Relaxed structures from a DFT study of Sr on Hf's site next to W on Hf's site in HfZrO4 (Pc); polar orthorhombic phase, Hf and Zr in alternate (001) planes

They can include metastable forms, forms that only their symmetry keeps from distorting, and reference structures, such as a clean host or a free molecule. Many lattices were held, and may come from another functional. Learned potentials proposed many of the starting structures, and made any amorphous part.

A supercell with the defect (22 Hf, 96 O, 1 Sr, 1 W and 24 Zr atoms), relaxed in r2SCAN:
144
Lattice="-5.2731 -10.1022 5.0861 -5.25 5.0511 -10.1482 5.2808 -5.0511 -10.1641" pbc="T T T"
Zr -0.133 -1.195 -17.768
O -1.493 -4.943 -16.423
O -1.376 0.196 -16.441
O -0.731 -2.236 -15.966
W -2.397 -6.197 -15.228
Hf 0.241 -3.839 -15.213
Hf -2.44 -1.161 -15.226
O -3.693 -5.289 -14.048
O -1.167 -4.877 -13.993
O -3.817 -0.199 -13.951
O -1.19 0.194 -13.944
O -1.954 -7.181 -13.591
O -4.548 -2.934 -13.405
O 0.706 -2.878 -13.426
O -1.914 -2.171 -13.43
O -4.47 -7.897 -13.076
Zr -0.102 -6.22 -12.695
Zr 2.511 -3.858 -12.678
Zr -2.746 -3.845 -12.675
Zr -0.13 -1.161 -12.685
Zr -2.776 1.196 -12.666
Zr -2.78 -8.946 -12.648
Zr -5.448 -6.256 -12.629
O 3.74 -5.016 -11.494
O -4.028 -10.299 -11.37
O -1.379 -9.926 -11.412
O -4.021 -5.244 -11.433
O 1.183 -5.228 -11.405
O -1.404 -4.872 -11.428
O -4.025 -0.201 -11.396
O -1.381 0.199 -11.401
O -0.745 -7.274 -10.947
O -3.341 -2.861 -10.868
O 1.914 -2.849 -10.873
O -5.971 -2.211 -10.873
O -0.725 -2.196 -10.89
O -5.986 -7.225 -10.808
O -3.324 2.16 -10.817
O -3.289 -7.963 -10.718
Hf -2.45 -11.263 -10.162
Hf 0.182 -8.94 -10.185
Hf -5.076 -3.89 -10.164
Hf 0.18 -3.863 -10.157
Hf -2.437 -1.164 -10.153
Hf -5.079 -8.929 -10.14
Hf 2.794 -6.252 -10.141
Hf -2.445 -6.225 -10.147
Hf -5.074 1.167 -10.126
O -3.843 -10.301 -8.867
O -1.223 -9.889 -8.914
O 1.376 -5.266 -8.896
O -3.84 -5.24 -8.899
O -6.469 -4.863 -8.884
O -1.213 -4.85 -8.899
O -3.818 -0.216 -8.871
O -1.185 0.183 -8.892
O 3.917 -5.001 -8.781
O -6.439 0.159 -8.834
O -1.927 -12.292 -8.419
O 0.682 -7.936 -8.362
O 3.352 -7.324 -8.383
O -4.564 -2.892 -8.351
O 0.715 -2.878 -8.356
O -1.925 -2.175 -8.357
O -4.595 -7.929 -8.307
O -7.214 -7.197 -8.306
O -1.926 -7.181 -8.32
O -7.156 -2.194 -8.333
O -4.563 2.143 -8.322
Zr -0.185 -11.266 -7.656
Zr -8.024 -3.929 -7.674
Zr -2.794 -8.888 -7.635
Zr 2.447 -8.918 -7.631
Zr -5.408 -6.226 -7.595
Zr -0.148 -6.219 -7.614
Zr -2.772 -3.869 -7.622
Zr 2.482 -3.903 -7.635
Zr -5.378 -1.209 -7.609
Zr -0.139 -1.182 -7.62
Zr -2.775 1.191 -7.62
O -9.135 -5.322 -6.408
O -4.028 -10.27 -6.319
O 1.248 -10.3 -6.313
O -1.398 -9.744 -6.349
O -4.015 -5.227 -6.332
O 1.238 -5.232 -6.33
O -6.617 -4.756 -6.309
O -1.398 -4.839 -6.33
O -4.066 -0.155 -6.32
O -1.412 0.188 -6.332
O -0.844 -12.083 -5.971
O -3.363 -7.875 -5.791
O 1.898 -7.89 -5.815
O -5.984 -7.206 -5.779
O -0.692 -7.19 -5.757
O 1.911 -2.856 -5.8
O -3.387 -2.815 -5.829
O -8.43 -2.585 -5.823
O -0.721 -2.2 -5.807
O -3.35 2.208 -5.799
O -5.956 -2.072 -5.66
Hf -2.448 -11.224 -5.103
Hf -5.082 -8.9 -5.063
Hf 0.165 -8.902 -5.101
Hf -7.724 -6.195 -5.068
Hf -2.443 -6.215 -5.076
Hf -5.064 -3.876 -5.058
Hf 0.181 -3.869 -5.067
Hf -2.437 -1.172 -5.069
Sr 0.1 -13.907 -5.038
O -3.83 -10.264 -3.795
O -1.171 -9.927 -3.817
O -3.827 -5.214 -3.82
O -1.189 -4.873 -3.798
O -6.459 -4.846 -3.799
O -3.805 -0.181 -3.794
O -1.178 0.182 -3.815
O -9.029 -5.322 -3.688
O -1.895 -12.324 -3.329
O -4.549 -7.915 -3.267
O -7.168 -7.247 -3.26
O -1.927 -7.223 -3.269
O -4.575 -2.876 -3.251
O 0.7 -2.881 -3.264
O -1.923 -2.208 -3.308
Zr -2.786 -8.91 -2.526
Zr -5.421 -6.235 -2.535
Zr -0.145 -6.249 -2.536
Zr -2.768 -3.872 -2.524
Zr -0.146 -1.176 -2.503
O -4.058 -10.28 -1.259
O -4.036 -5.252 -1.257
O -1.427 -9.919 -1.241
O -1.405 -4.878 -1.233
O -3.353 -7.91 -0.698
O -5.986 -7.239 -0.715
O -3.382 -2.865 -0.732
O -0.717 -2.22 -0.707
Hf -2.485 -11.292 0.009
Hf -5.106 -8.922 0.007
Hf -2.448 -6.239 0.022
O -3.854 -10.283 1.223
O -3.839 -5.226 1.252
O -4.55 -7.932 1.845
